compound & case & theory & remark & ΔH_298 with respect to the isolated reactants [kJ mol⁻¹] \\
\hline
reactant complex of the gas-phase reaction Ru(dmbd)(CO)2 + C6H5OH → RuH(OC6H5)(dmbd)(CO)2 & singlet; second reactant: a molecular model of a phenolic hydroxyl; surface modeled: an oxidised carbon mask, or a resist; dmbd: 2,3-dimethylbutadiene & PBE0-D3(BJ)//ωB97X-D3(BJ) & not checked against measurements & -69.9 \\